[r2SCAN+D3(BJ)] S1 Se1 W1 (P-6m2), +2.4% biaxial strain in the (0001) plane: E_strained − E_unstrained = 17.98 meV atom⁻¹, average in-plane stress (tensile positive) = 5.975 GPa
[MACE-MPA-0 (machine-learned potential)] N4 Nb3 Ru1 (P3m1), +1.5% biaxial strain in the (0001) plane (remark: doubtful: it relaxed to a cell whose proportions differ from the given one's by over 8%): E_strained − E_unstrained = 3.292 meV atom⁻¹, average in-plane stress (tensile positive) = 2.834 GPa
[DFT-PBEsol] Cd5STe4 (R3m), -1.6% uniaxial strain along [11-20]: E_strained − E_unstrained = 1.173 meV atom⁻¹, σ (uniaxial, tension positive) = -0.666 GPa
[SevenNet-0 (machine-learned potential)] Cu1 La1 S2 (P2_1/c), +2% uniaxial strain along [010]: E_strained − E_unstrained = 1.819 meV atom⁻¹, σ (uniaxial, tension positive) = 1.366 GPa